## monoclinic InSe, two-dimensional structure, thickness 1 layer
PBE+D3(BJ) results
valence band maximum below the vacuum level: 5.4 eV

## cubic Mn in Im-3m
SCAN results
remark: doubtful
density of states within about 0.4 eV of the Fermi energy: 1.716 states/eV per atom

## rock salt MgSe, (1 1 0) surface plane, 3.9 Å thick film
PBEsol results
valence band maximum below the vacuum level: 5.5 eV

## monoclinic As4 Br1 Cl3 S2 Se2 in Pm
PBE+D3(BJ) results
As2SSeBr2–As2SSeCl2 mixing energy (P21/m endmembers as reference): 0.335 meV atom⁻¹

## S-phase MgCuAl2, (0 0 1) surface plane, 3.5 Å thick film
PBEsol results
work function: 4.1 eV

## monoclinic Ni1 Pd1 Si2 in P2_1/m, neutral nickel vacancy (V_Ni), 32 atoms/cell
PBE results
density of states within about 0.4 eV of the Fermi energy: 0.317 states/eV per atom

## tetragonal Ag1 Cu1 Ga2 Se4 in I-4
PBEsol results
theoretical E_LUMO − E_HOMO: 0.080 eV

## cubic Cs2 I6 Pt1 in Fm-3m
BLYP results
aggregate compressional wave velocity VP: 1.903 km s⁻¹
polycrystalline shear wave velocity: 0.993 km s⁻¹
Debye temperature from elastic constants: 92.39 K